Task: estimate the r²SCAN result for vanadium substituting for Si adjacent to a vacancy on the C sublattice in 4H-silicon carbide (h site of C, k site of Si, net magnetization 1 μB in the +2 charge state and 2 μB in the +1 charge state, +1 charge state in a metastable structure) (remark: such values missed their lab check).
Answer: emission width at 0 K (electron capture at charge +2) 0.36 eV

Task: estimate the DD-r²SCAN result for Sc substituting for Hf adjacent to a vacancy on the O sublattice in monoclinic hafnium oxide (4-fold Hf-coordinated O site, mean distance 2.20 Å, total magnetic moment 1 μB for q = 0 and 0 μB for q = -1, metastable configuration for q = 0) (remark: such values missed their lab check).
Answer: emission width at 0 K (electron capture at charge 0) 0.49 eV

Q: What does HSE06 give for Bi substituting for Ga in beta-gallium oxide (Ga site, CN = 6 (O), d_avg = 2.00 Å, M = 1 μB (q = +1), 0 μB (q = 0)) (remark: the host also self-traps holes; such values missed their lab check)?
A: The emission width at 0 K (hole capture at charge 0) is 0.51 eV.

Task: estimate the HISS result for C substituting for O in ordered Hf0.5Zr0.5O2 in No. 7 (O position, neighbour shell 2 Hf + 2 Zr averaging 2.19 Å, spin moment 0 μB at q = +4, 1 μB at q = +3, metastable at q = +4) (remark: it has rearranged away from the named sites; such values missed their lab check).
Answer: emission width at 0 K (electron capture at charge +4) 0.58 eV

Q: What does DD-r²SCAN give for Ni on La's site in hexagonal La2O3 in P-3m1 (net spin 2 μB at charge -1 and 1 μB at charge -2, in a metastable form at charge -1) (remark: it has rearranged away from the named sites; the host also self-traps holes; such values missed their lab check)?
A: The emission width at 0 K (hole capture at charge -2) is 0.47 eV.

Q: What does HISS give for B substituting for Al adjacent to a vacancy on the N sublattice in wurtzite aluminum nitride in No. 186 (spin magnetic moments of 1 and 0 μB in charge states +2 and +1, respectively) (remark: such values missed their lab check)?
A: The emission width at 0 K (electron capture at charge +2) is 0.58 eV and the emission width at 0 K (hole capture at charge +1) is 0.58 eV.

Q: What does HSE06 give for an Al substitutional adjacent to the vacancy in diamond (carbon) (spin magnetic moments of 2 and 1 μB in charge states -1 and -2, respectively) (remark: such values missed their lab check)?
A: The emission width at 0 K (electron capture at charge -1) is 0.18 eV and the emission width at 0 K (hole capture at charge -2) is 0.18 eV.

Q: What does HISS give for Cu on Al's site in alpha-Al2O3 in R-3c (net spin 1 μB at charge -1 and 0 μB at charge -2) (remark: such values missed their lab check)?
A: The emission width at 0 K (electron capture at charge -1) is 0.64 eV and the emission width at 0 K (hole capture at charge -2) is 0.62 eV.